Computed values

Calculations on Sn on In's site beside a vacancy of Se in free-standing monolayer InSe with r2SCAN+rVV10+SOC (remark: such values missed their lab check) yield an acceptor ionization energy (0/-) of 1.51 eV, a (0/-) acceptor level below the conduction band of 0.54 eV and a defect level ε(0/-1) with respect to the vacuum level of -4.73 eV.
Calculations on Zr on C's site in 3C-SiC in F-43m with G₀W₀@r2SCAN + r2SCAN relaxation energies (remark: less sure for a partly filled d or f shell; not converged with the cell's size; not checked against measurements) yield a (2+/+) double donor level above the valence band of 1.43 eV and a (+/0) donor level above the valence band of 1.83 eV.
With DFT-HSE06, we obtain for substitutional Re–S vacancy complex, with Re at the Mo site, in freestanding monolayer 2H-MoS₂ (remark: such values missed their lab check) a (+/0) donor level above the valence band of 0.65 eV, a donor ionization energy (+/0) of 1.57 eV, a defect level ε(+1/0) with respect to the vacuum level of -5.73 eV, an acceptor ionization energy (0/-) of 1.77 eV, a (0/-) acceptor level below the conduction band of 0.46 eV and a defect level ε(0/-1) with respect to the vacuum level of -4.61 eV.
With r2SCAN with HSE06 band edges, we obtain for a W atom occupying a Zn lattice site in zinc-blende SeZn in F4̄3m (remark: spin-orbit coupling matters here, and is left out; less sure for a partly filled d or f shell; the host's gap may be too narrow) a (2+/+) double donor level above the valence band of 1.26 eV, a (2+/+) double donor level below the conduction band of 1.16 eV, a (+/0) donor level above the valence band of 1.98 eV and a donor ionization energy (+/0) of 0.44 eV.
With HISS, we obtain for a Te-vacancy complex in diamond cubic Si in Fd3̄m (total spin moment of 1 μB in the -1 charge state and 0 μB in the -2 charge state) (remark: it has rearranged away from the named sites; this method missed its lab check) a (-/2-) double acceptor level above the valence band of 1.40 eV and a (-/2-) double acceptor level below the conduction band of 0.02 eV.
Calculations on a W atom occupying an As lattice site in monoclinic As₂Te₃ (Wyckoff letter i, multiplicity 4, bonded to 6 Te, mean bond length 2.87 Å) with DD-RSH-CAM (remark: spin-orbit coupling matters here, and is left out; less sure for a partly filled d or f shell; a charge may not be stable; this method missed its lab check) yield a (3+/+) transition level above the valence band of 0.00 eV and a (3+/+) transition level below the conduction band of 0.60 eV.
Calculations on a B atom occupying an O lattice site in monoclinic HfO₂ (Wyckoff position 4e, coordinated by 3 Hf and 1 O at an average distance of 2.19 Å) with DFT-HSE06 (remark: an unsure finite-size correction; the host's gap may be too narrow) yield a (5+/3+) transition level above the valence band of 3.07 eV and a (5+/3+) transition level below the conduction band of 2.61 eV.
With r2SCAN+rVV10, we obtain for an extra Au atom on the Se side of free-standing Janus monolayer MoSSe in the 2H phase (remark: such values missed their lab check) a (+/0) donor level above the valence band of 0.08 eV, a donor ionization energy (+/0) of 1.59 eV, a defect level ε(+1/0) with respect to the vacuum level of -5.80 eV, an acceptor ionization energy (0/-) of 1.39 eV, a (0/-) acceptor level below the conduction band of 0.28 eV and a defect level ε(0/-1) with respect to the vacuum level of -4.49 eV.
Calculations on interstitial oxygen in amorphous indium gallium zinc oxide (In:Ga:Zn = 4:1:1) (site that forms a peroxide in charge state 0, with O–In bond lengths of 2.21 and 2.24 Å for one O and 2.16, 2.19 and 2.36 Å for the other) with DFT-r2SCAN (remark: a learned potential made the glass; not checked against measurements, and a related check on crystals missed; one site in one model) yield a (0/2-) transition level above the valence band of 0.59 eV.
Calculations on a Sc atom occupying a Mg lattice site in cubic MgO in Fm3̄m with DFT-HSE06 (remark: less sure for a partly filled d or f shell; the host's gap may be too narrow; this method missed its lab check) yield a (+/0) donor level above the valence band of 6.27 eV and a donor ionization energy (+/0) of 0.27 eV.
Calculations on CH substituting for Se in freestanding monolayer 2H-MoSe₂ with dielectric-dependent range-separated hybrid r2SCAN (remark: such values missed their lab check) yield an acceptor ionization energy (0/-) of 0.77 eV, a (0/-) acceptor level below the conduction band of 1.66 eV and a defect level ε(0/-1) with respect to the vacuum level of -5.21 eV.
Calculations on a defect pair of a vacant O site and a P atom occupying a Si lattice site in zircon-type HfO₄Si (most favourable atomic arrangement for each defect charge) with DD-r2SCAN (remark: not checked against measurements) yield a (-/3-) transition level above the valence band of 6.72 eV, a pressure coefficient of the (-1/-3) transition level relative to the valence band maximum of 24 meV/GPa and a pressure coefficient of EC − ε(-1/-3) of 1 meV/GPa.
With DFT-HSE06, we obtain for a Tc atom occupying a Ga lattice site in wurtzite GaN (most favourable atomic arrangement for each defect charge) (remark: not checked against measurements) a (2+/+) double donor level above the valence band of 1.49 eV, a pressure coefficient of the (+2/+1) transition level relative to the valence band maximum of -8 meV/GPa and a pressure coefficient of EC − ε(+2/+1) of 46 meV/GPa.
Calculations on a neighbouring pair of Se vacancies, one in the top and one in the bottom Se sublayer, in free-standing monolayer 1T-ZrSe₂ with r2SCAN+rVV10 (remark: a shallow level, mostly set by the cell's size; depends on the cell's size; an unsure charge correction; such values missed their lab check) yield a (2+/+) double donor level above the valence band of 0.41 eV, a (2+/+) double donor level below the conduction band of 0.43 eV and a defect level ε(+2/+1) with respect to the vacuum level of -5.58 eV.
Calculations on W on Zn's site in ZnInGaO4 in R3m with r2SCAN with HSE06 band edges (remark: spin-orbit coupling matters here, and is left out; less sure for a partly filled d or f shell; an unsure finite-size correction; the host's gap may be too narrow) yield a (4+/3+) transition level above the valence band of 2.10 eV and a (4+/3+) transition level below the conduction band of 0.93 eV.
With r2SCAN with HSE06 band edges, we obtain for a Pd atom occupying a Si lattice site in tetragonal ordered Ge₀.₂₅Si₀.₇₅ in P4̄m2 (ordered alloy, Wyckoff position 1c coordinated by 4 Si atoms at 2.36 Å on average) (remark: less sure for a partly filled d or f shell; a charge may not be stable; this method missed its lab check) a (2+/+) double donor level above the valence band of 0.03 eV and a (2+/+) double donor level below the conduction band of 0.89 eV.